Calculated properties

At the DFT-r2SCAN level, a Mo atom (bonded to 14 Mo at 2.71 to 3.17 Å; 4.4 Å into the electrode from the electrode's outer plane) in a stack of Mo(110)/a-Al2O3/Mo(110) (remark: one small model of the interface; the stack has a lower, rebuilt form) shows a topological (Bader) charge of Mo in the ground state of 0.01 e. At the PBE0-D3(BJ) on r2SCAN+rVV10 geometries level, the reaction Si-C + NH3 → Si-NH2 + H-C of one molecule with one Si-C bond in organosilicate glass (SiCOH) with CH2 as a quarter of its bridges (modelled as Si32C16O48H32) (at one 1.88 Å bond picked for a low transition state, with the attacked Si bonded to 1 O and 3 C, and the leaving C to 2 H and 2 Si at angles of 103°, 112° and 120° to the bond) (remark: barely checked against measurements; the glass is a bond-switching model; probably about 0.2 eV too low, to judge by coupled cluster on molecules) shows an energy of the transition state with respect to the separated reactants (free molecule and glass) of 1.54 eV and an activation barrier ΔE‡ referenced to the molecule's most stable precursor state at the bond of 0.74 eV. At the r2SCAN ΔSCF on r2SCAN+rVV10 geometries level, an N atom (bonded to 3 Si, and to Si of the surface) of intact adsorbed trisilylamine on dried a-SiO2 with strained, exposed Si atoms and 1.4 free OH groups per nm² (coverage 0.69 per nm²) (remark: its lab check passed, but had no case like this; one small patch, and a learned potential made the glass; the surface is metastable, as it has a lower form; at best metastable, as a reacted form is lower) shows an E_B(N 1s) (adsorbate-free surface E_vac = 0, calibrated to one experimental line) of 405.36 eV. According to optB88-vdW//r2SCAN+rVV10, the reaction O-H* + Mo(NMe2)4 → O-Mo(NMe2)3* + HNMe2 (Mo(NMe2)4 = tetrakis(dimethylamido)molybdenum) at a full inhibitor layer of bis(dimethylamino)dimethylsilane (bound by SiMe2(NMe2)2 + H* → SiC4H12N* + C2H7N; 1.8 per nm²), less one molecule per cell, on amorphous Al2O3 film surface with an areal OH density of 7.2/nm² (1.11 nm² cell) (remark: not checked against measurements; its electronic state is in doubt; one patch of a glass that a learned potential made; the slab has a lower form) has an overall reaction energy, separated reactants to separated products of -0.56 eV. According to transition-state theory on rev-vdW-DF2//r2SCAN+rVV10, the reaction Ru(tmm)(CO)3 → Ru(tmm)(CO)2* + CO (Ru(tmm)(CO)3 = tricarbonyl(trimethylenemethane)ruthenium) at a full inhibitor layer of butanethiol (bound by BuSH + OH* → C4H9S* + H2O; 2.7 per nm²), less one molecule per cell, on amorphous TiO2 film surface with an areal OH density of 4.1/nm² (1.46 nm² cell, gas at 10 Pa) (remark: not checked against measurements; from a constrained structure, not a true saddle; one patch of a glass that a learned potential made; with estimated vibrations) has a log10(r_net / s⁻¹) per site at 150 °C, competing reactions neglected of -16.7, a log10(r_net / s⁻¹) per site at 250 °C, competing reactions neglected of -13.7 and a log10(r_net / s⁻¹) per site at 350 °C, competing reactions neglected of -11.6. At the DFT-r2SCAN level, an O atom (bonded to 1 In, 1 Ga and 1 Zn; 3.62 Å from the defect) at an O vacancy holding one H (charge +1; as H on metal; the missing O was bonded to 1 In and 2 Zn; nearest metals Zn at 1.8 Å, In at 2.2 Å, Zn at 2.9 Å, Ga at 3.1 Å and Ga at 3.2 Å) in low-density amorphous InGaZnO4 (5.24 g/cm³) (remark: not checked against measurements; a learned potential made the glass; without the cell's charged background, about 0.2 eV higher per unit of positive charge; with the core hole its sign may differ) shows an initial-state oxygen 1s core-electron binding energy minus its mean value in the film without defects of -0.03 eV and an initial-state oxygen 1s core-electron binding energy minus that of the same atom without the defect of 0.10 eV. At the rev-vdW-DF2//r2SCAN+rVV10 level, the etch step *Zr + *OH + HF(g) + H2O(g) → *Zr-F + H2O(g) + H2O(g) (HF turning OH into H2O, with H2O as the proton's relay) on hydroxylated monoclinic ZrO2(-111) surface bearing 4.5 bridging OH/nm² (1.33 nm² cell) (remark: not checked against measurements) shows a joint adsorption energy of both molecules prior to reaction, with negative values for bound states of -1.95 eV, an overall reaction energy, separated reactants to separated products of -0.51 eV, an energy of the adsorbed product state with respect to the separated reactants of -2.18 eV and an energy to desorb both gaseous products of 1.67 eV. According to DFT-r2SCAN, a Si dangling bond (backed by two Ge and one Si) with added Cl near the interface of HfO2/SiO2 on Si0.75Ge0.25(001) strained to Si (0.6 Å into the Si0.75Ge0.25 from interface 4, the lower (001) face of Si0.75Ge0.25 against SiO2) (remark: one site in one model; shallow levels aren't counted; a lower structure may be missing) has a defect charge q stable over the whole Si0.75Ge0.25 bandgap of 0.00 e. At the r2SCAN+rVV10 level, a top Mg atom (originally bonded to 5 F) carrying 2 acac (the surface has 2 F fewer) on MgF2 (110) surface (1.58 nm² cell) (remark: a state may be metastable) shows a net Bader charge on the Mg atom of 1.80 e, an overall QTAIM (Bader) charge of the ligands of -1.75 e, an outward displacement of the Mg atom of 0.11 Å, a smallest bond length linking the magnesium atom to the surface of 1.99 Å and a remaining surface coordination of the Mg atom, ligands excluded of 5. According to rev-vdW-DF2//r2SCAN+rVV10, the reaction SiH2(g) + Cl* → SiH2Cl* (insertion in a surface bond) at a surface Ge atom on chlorine-passivated germanium (111) surface (1.25 nm² cell) (remark: not checked against measurements; a barrierless path may exist; other bonds change too; the products lie above the transition state; the saddle covers only part of the step) has a ΔE‡ (from the start of the path) of 1.00 eV. According to r2SCAN with a full core hole, an O atom (of a hydroxyl; neighbours In at 2.24 Å (which has 5 O), In at 2.29 Å (6 O), In at 2.34 Å (6 O); H at 0.974 Å; 0.97 Å from the defect) at interstitial H (charge +1; as a hydroxyl; nearest metals In at 2.6 Å, In at 2.7 Å, In at 2.8 Å, Ga at 3.0 Å and In at 3.2 Å) in non-crystalline In–Ga–Zn oxide with [In]:[Ga]:[Zn] = 10:1:1 (remark: such values missed their lab check; a learned potential made the glass) has an O K-edge XAS onset shift vs. the same atom in the defect-free structure of 2.37 eV and a ΔE_centroid (O K-edge XAS, relative to the same atom without the defect) of 0.89 eV. According to DFT-r2SCAN, V_O + H near the interface of a-Al2O3 on a-InGaZnO4 (5.1 Å into the amorphous Al2O3 from interface 2) (remark: one site in one model; one charge is only metastable; the passivant doesn't stay bonded at the defect; includes a wider rearrangement of the stack; its depth differs with its charge; the same calculation in HSE06 missed its lab check) has a +3/+2 CTL referenced to the VBM of amorphous InGaZnO4 of 4.76 eV and a +3/+1 CTL referenced to the VBM of amorphous InGaZnO4 of 2.38 eV. According to transition-state theory on rev-vdW-DF2//r2SCAN+rVV10 (no better than guessing on published processes), the initial uptake of bis(ethylcyclopentadienyl)ruthenium after the inhibitor aniline (100 Pa; a full layer wherever it stays) on Cu2O(100) with 5.6 bridging OH per nm² (a model of copper's native oxide) versus methylated amorphous SiO2 (a model of SiOCH), with 2.8 Si-CH3 and 1.4 OH per nm² (precursor at 10 Pa) (remark: this method missed its lab check on sticking probabilities; first steps on ideal surfaces, not a film's selectivity; one patch of a glass that a learned potential made; the limits are for a further step that takes 1 s or no time; the slab may have a lower form; this approach missed its lab check on selectivity; uptake on SiOCH is rough; uptake on oxidised Cu is rough) has a lower bound of log10 of the oxidized-Cu-to-SiOCH uptake-rate ratio at 150 °C of -19.0 and an upper limit of log10 of the uptake rate on oxidized Cu over that on SiOCH at 150 °C of -16.0. According to scalar-relativistic Hartree-Fock, an isolated neutral He–S atom pair (lowest electronic state found, relative to the separate atoms) (remark: not checked against measurements) has an interatomic potential energy U(r) at r = 0.6 Å of 65.18 eV, an interatomic potential energy U(r) at r = 0.7 Å of 36.96 eV, an interatomic potential energy U(r) at r = 0.8 Å of 21.40 eV, an interatomic potential energy U(r) at r = 0.9 Å of 12.82 eV, an interatomic potential energy U(r) at r = 1 Å of 8.107 eV and an interatomic potential energy U(r) at r = 1.1 Å of 5.543 eV. According to DFT-HSE06, polar orthorhombic (Pca21) Hf0.5Zr0.5O2 with Ce on 9.38% of the cation sites (stress-free, one quasi-random Zr15Hf14Ce3O64 cell, single domain, axis 1 the long one and 3 along the polarization as counted from fluorite) (remark: not checked against measurements) has a C44 of 88 GPa, a C55 of 78 GPa and a C66 of 117 GPa. At the LAK on r2SCAN geometries level, an In atom (bonded to 6 O; 3.86 Å from the defect) at interstitial H (charge -1; as H on metal; nearest metals Zn at 1.6 Å, In at 2.1 Å, In at 3.1 Å, In at 3.6 Å and Zn at 3.6 Å) in amorphous In-Zn oxide (In:Zn = 2:1) (remark: such values missed their lab check, which had only other elements; a learned potential made the glass; usually not the lowest form at this charge) shows a ¹¹⁵In nuclear quadrupole coupling constant (C_Q) of -267 MHz.